Simulation summary

| compound | case | method | remark | Rh 3d5/2 binding energy (referenced to the Fermi level, calibrated to one measured line) [eV] | ΔBE(Rh 3d5/2) vs. the substrate peak [eV] |
|---|---|---|---|---|---|
| adsorbate-free Rh (111) facet | surface Rh atom (bonded to 9 Rh, and to Cl of the adsorbate; level with the adsorbate-free surface's top heavy atom; one of 3 alike) beside the adsorbed product of the step HfCl4 → HfCl3* + Cl*, surface coverage 1.01 nm⁻² | RPBE ΔSCF on r²SCAN+rVV10 geometries | its lab check passed, but had no case like this; the product may have lower forms | 306.89 | -0.33 |